Crystal & Space group & System & measured & Method & Remark & Highest Γ-point phonon frequency [cm-1] \\
\hline
GaAl2P3 & P3m1 & +1.6% uniaxial strain along [0001] & - & DFT-r2SCAN & without LO-TO splitting & 443 \\
BaSrTi2O6 & Pmm2 & - & - & rigid-ion Morse (force field) & doubtful; without LO-TO splitting & 714 \\
C4F6 & R-3m & +2% biaxial strain in the (0001) plane & - & SevenNet-l3i5+D3(BJ) (machine-learned potential) & without LO-TO splitting & 2074 \\
Co2NbGe2 & I4/mmm & - & - & DFT-PBEsol & without LO-TO splitting & 354 \\
RbNiO6I & P312 & - & - & PBEsol+U & without LO-TO splitting & 688 \\
CeLuK2F8 & P4/mmm & - & - & SevenNet-0 (machine-learned potential) & without LO-TO splitting & 418 \\
Mo3Pt5 & Pmm2 & - & - & PET-OMat-S (machine-learned potential) & without LO-TO splitting & 186 \\
Ta3Mo4 & I4/mmm & - & - & DFT-PBEsol & without LO-TO splitting & 272 \\
Cu7Ag & Fm-3m & - & - & DFT-PBEsol & without LO-TO splitting & 269 \\
gray As & R-3m & -2.4% biaxial strain in the (0001) plane & unstrained As (A7, R-3m): highest zone-centre phonon 257 cm⁻¹ (A1g mode, approximate, Raman spectroscopy) & rev-vdW-DF2 & without LO-TO splitting & 244 \\
U2IrC2 & I4/mmm & - & - & DFT-r2SCAN & doubtful; without LO-TO splitting & 634 \\
AlB4P3As2 & R3m & - & - & GFN1-xTB (tight binding) & without LO-TO splitting & 721 \\
Y2TiIrSi2 & P-4m2 & - & - & PET-OMat-S (machine-learned potential) & without LO-TO splitting & 352 \\
C6HCl2N3O6 & C2 & - & - & rVV10 & without LO-TO splitting & 3145 \\
Ga4AlInN6 & Cmmm & - & - & GFN1-xTB (tight binding) & without LO-TO splitting & 450 \\
UHg2 & P6/mmm & - & - & DFT-PBEsol & without LO-TO splitting & 121 \\
NbV3Rh12 & Im-3m & - & - & PET-MAD-S 1.6 (machine-learned potential) & without LO-TO splitting & 250 \\
Zr4InGaC2 & R-3m & - & - & PET-MAD-S 1.6 (machine-learned potential) & without LO-TO splitting & 561 \\
Ru3RhNiAl5 & P4mm & - & - & SevenNet-l3i5 (machine-learned potential) & without LO-TO splitting & 370 \\
PtPd2Cu6 & C2/m & - & - & MACE-MPA-0 (machine-learned potential) & without LO-TO splitting & 214 \\
TiFeN & P4/nmm & - & - & DFT-HSE06 & without LO-TO splitting & 600 \\
Au2InGaSe2Te2 & C2 & - & - & DFT-PBEsol & without LO-TO splitting & 219 \\
La4SeS4 & C2/m & - & - & PET-MAD-S 1.6 (machine-learned potential) & without LO-TO splitting & 262 \\
Ge3PbC4 & Pm & - & - & GFN1-xTB (tight binding) & without LO-TO splitting & 1148 \\
ZnHg3S2Se2 & Fmm2 & - & - & DFT-PBEsol & without LO-TO splitting & 284 \\
ordered Hf0.8Zr0.2Ir & P4/mmm & - & - & PET-OMat-S (machine-learned potential) & without LO-TO splitting & 181 \\
Fe9Se8 & Fm-3m & - & - & SevenNet-l3i5 (machine-learned potential) & without LO-TO splitting & 225 \\
Nb4Cu3Rh & Pmmm & - & - & PET-OMat-S (machine-learned potential) & without LO-TO splitting & 246 \\
K2CaI4 & I4/mmm & - & - & DFT-PBEsol & without LO-TO splitting & 201 \\
Ga3PAs2 & I-4m2 & - & - & DFT-PBEsol & without LO-TO splitting & 347 \\
C38H22 & P21/c & at 0.5 GPa & - & PET-MAD-S 1.6+D3(BJ) (machine-learned potential) & without LO-TO splitting & 3195 \\
NaMnPO5 & P-1 & - & - & MACE-MPA-0 (machine-learned potential) & without LO-TO splitting & 904 \\